WC+SOC run on PtS (space group P42/mmc), +1.5% biaxial strain in the (001) plane finished: calculated smallest direct gap = 0.456 eV [measured: unstrained PtS (P42/mmc): optical gap = 0.8 eV (300 K, direct)]
GW (G0W0 from PBEsol) run on α-LiGaO2 (space group R-3m) finished: calculated smallest direct gap = 6.889 eV [measured: LiGaO2 (Pna21): band gap = 5.2 eV]
MACE-MPA-0 (machine-learned potential) run on TaNbAsP (space group Imm2), +1.5% biaxial strain in the (001) plane finished: energy relative to the unstrained cell = 8.534 meV/atom, mean in-plane stress, positive in tension = 5.381 GPa
MACE-MPA-0 (machine-learned potential) run on GeSiC₂ (space group P6̄m2) (remark: doubtful: it includes the strain energy of another functional's geometry) finished: energy of formation = 0.6 eV per atom
PBEsol run on WMoGeSi₃ (space group Cm), +1.5% uniaxial strain along [100] finished: lattice constant a = 8.673 Å, lattice constant b = 3.214 Å, lattice constant c = 6.456 Å, density = 8.725 g/cm³, mean distance to the nearest neighbour = 2.603 Å, shortest distance from Ge to its first shell of neighbours = 2.642 Å
LDA run on AgSb₂AlS₅ (space group P3m1) finished: energy of formation = -0.5 eV per atom
SevenNet-l3i5 (machine-learned potential) run on FeNi₂ (space group I4/mmm) finished: shear modulus (Hill average) = 61.31 GPa, Young's modulus (Hill average) = 168.4 GPa, elastic constant C11 = 278.0 GPa, elastic constant C12 = 154.6 GPa, elastic constant C13 = 223.6 GPa, elastic constant C33 = 294.8 GPa
PBEsol run on Si₅GeN₈ (space group Cc) finished: mean electron mass = 0.51 electron masses
r2SCAN run on Ga₃AlN₂P₂ (space group Cm), -2.4% uniaxial strain along [010], other dimensions held finished: mean distance to the nearest neighbour = 2.046 Å, shortest distance from P to its first shell of neighbours = 2.231 Å, longest distance from P to its first shell of neighbours = 2.330 Å
GW (G0W0 from PBE) run on BaAlSiH (space group P3m1) (remark: doubtful: the step to a band edge, which was taken from another method's bands, may not hold here) finished: calculated smallest direct gap = 1.450 eV
PBEsol run on CaCdMo2O8 (space group I-4), -1% biaxial strain in the (100) plane finished: volume = 12 Å³ per atom
PBE run on MoSe₂, 2D sheet, +1.5% biaxial strain in its plane finished: lowest optical phonon at the zone centre (negative if imaginary) = 159.8 cm⁻¹
PBEsol run on Ru₆Ir (space group P3̄m1) finished: density of states within about 0.4 eV of the Fermi level = 0.821 states/eV per atom
PBEsol run on TiVMnFe (space group P4mm), at 10 GPa (remark: doubtful: the average over energy may be far from the value at the Fermi level itself, and can even change the other way) finished: density of states within about 0.2 eV of the Fermi level = 0.281 states/eV per atom
PBEsol run on Mo₆Co₇ μ phase, +1.6% biaxial strain in the (0001) plane, other dimensions held finished: density of states within about 0.4 eV of the Fermi level = 1.216 states/eV per atom, spin polarisation near the Fermi level = -6.07 %, largest spin moment on one atom = 1.112 μB, mean in-plane stress, positive in tension = 10.14 GPa
GFN1-xTB (tight binding) run on Al₃PAs₂ (space group P3m1), +1% biaxial strain in the (11-20) plane finished: volume = 22 Å³ per atom
SCAN run on TaP (space group P6̄m2), on the lattice of MoP finished: density of states within about 0.2 eV of the Fermi level = 0.143 states/eV per atom
PBEsol run on Cs2NiO2 (space group I4/mmm) finished: volume = 25 Å³ per atom
HSE06@PBE run on SnPtS4 (space group P2/m), +1% biaxial strain in the (100) plane finished: calculated smallest direct gap = 1.536 eV
PBEsol run on hcp Zn (space group P63/mmc), +2% uniaxial strain along [0001] finished: lowest optical phonon at the zone centre (negative if imaginary) = 71.22 cm⁻¹
PBE+D3(BJ) run on WMoS₄ (space group P6̄m2), +3.6% shear strain between [1-100] and [0001] finished: hole mass (harmonic mean over directions) = 0.673 m_e, energy relative to the unstrained cell = 1.454 meV/atom, shear stress = 0.705 GPa
PBE run on MnFePtNi (space group Pmm2) (remark: doubtful) finished: lattice constant a = 2.725 Å, lattice constant b = 3.589 Å, lattice constant c = 5.396 Å, density = 11.47 g/cm³, mean distance to the nearest neighbour = 2.601 Å, shortest distance from Ni to its first shell of neighbours = 2.583 Å
PBE run on PbSnSe2 (space group R-3m) finished: volume = 29 Å³ per atom
PBE run on Fe3Pt2Ni5 (space group C2/m), +3% biaxial strain in the (001) plane finished: largest spin moment on one atom = 2.880 μB, mean in-plane stress, positive in tension = 5.379 GPa